Simulation summary

HfMoSi (P-62m), (11-20) surface
functional: r2SCAN
surface energy: 2.5 J/m^2

NaCl-type ThAs
functional: r²SCAN+rVV10
density: 9.48 g cm⁻³
atomisation energy per atom: 6.31 eV atom⁻¹
DOS at E_F: 0.639 per eV per atom